crystal	symmetry	system	theory	remark	result
an adlayer of iPr-dad on Al/Co-terminated CoAl(110)	-	1.6 nm² cell, iPr-dad: 1,4-diisopropyl-1,4-diazabutadiene	rev-vdW-DF2	a forced packing, past saturation	work function Φ at 2.5 nm⁻² 3.09 eV; mean atoms-in-molecules (Bader) net charge per adsorbate at 2.5 per square nanometre -1.64 e
ruthenium metal	P6₃/mmc	free-standing [0001] NW (diameter 0.99 nm), 24 atoms per unit cell	PBEsol on rescaled r2SCAN geometries	this method missed its lab check on elements' work functions	electron work function 4.59 eV
Br adsorbed on clean Ir(111), coverage 5.2 nm⁻²	-	simulation cell with a 0.76 nm² cross-section parallel to the surface	rev-vdW-DF2//r2SCAN+rVV10	r2SCAN+rVV10 missed its lab check on level shifts	E_vac − E_F 4.59 eV; work function change relative to the unmodified surface -1.18 eV
pristine TiN(100)	-	inhibitor layer of 1-octanethiol (bound by OctSH → C8H17S* + ½ H2), 1.78 nm² periodic slab, molecular surface concentration 0.6 nm⁻²	r2SCAN+rVV10	-	work function φ 2.96 eV
Cl adsorbed on clean Ni(111), coverage 4.8 nm⁻²	-	simulation cell with a 0.62 nm² cross-section parallel to the surface	r2SCAN+rVV10	its electronic state is in doubt; this method missed its lab check on level shifts	E_vac − E_F 5.15 eV; work function change relative to the unmodified surface 0.21 eV
SiCl adsorbed on Rh(211)	-	1.07 nm² of surface per periodic cell	rev-vdW-DF2	the surface itself rearranges; at best metastable in rev-vdW-DF2; a forced packing, past saturation	work function Φ at 13.1 nm⁻² 5.29 eV; mean atoms-in-molecules (Bader) net charge per adsorbate at 13.1 per square nanometre 0.64 e
layer of Al adatoms on the (111) surface of Pt	-	1.29 nm² of surface per periodic cell	rev-vdW-DF2	-	work function Φ at 0.8 nm⁻² 5.46 eV; mean atoms-in-molecules (Bader) net charge per adsorbate at 0.8 per square nanometre 1.44 e; work function Φ at 2.3 nm⁻² 4.89 eV; mean atoms-in-molecules (Bader) net charge per adsorbate at 2.3 per square nanometre 1.36 e; work function Φ at 4.7 nm⁻² 4.48 eV; mean atoms-in-molecules (Bader) net charge per adsorbate at 4.7 per square nanometre 1.50 e
an adlayer of CHC on Si/Ti-terminated C54-TiSi2(131) (axes a < b < c)	-	1.11 nm² cell	rev-vdW-DF2	the surface itself rearranges; lies above a mixture of thinner and denser layers in rev-vdW-DF2	work function Φ at 7.2 nm⁻² 3.96 eV; mean atoms-in-molecules (Bader) net charge per adsorbate at 7.2 per square nanometre -1.57 e